Simulation summary

GeSi3O8 [C2]; RPBE; mean atomic volume 14.7 A^3/atom
InO4ScZn [R3m], gold incorporated on the zinc sublattice, site fraction 1/4; DFT (PBEsol); calculated widest DOS gap near the Fermi level E_F 0.640 eV; calculated energy gap between occupied and unoccupied states 0.073 eV
GePt2SiTi2 [R3m], boron incorporated on the silicon sublattice, site fraction 1/4; DFT (PBEsol); substitutional energy 3.13 eV
Ge3N8Si3 [P-6], neutral silicon monovacancy, 28 atoms per supercell; DFT (PBE); mean radial displacement of the defect's first coordination shell (positive outward) 0.112 Å; maximum change in position of a host atom 0.239 Å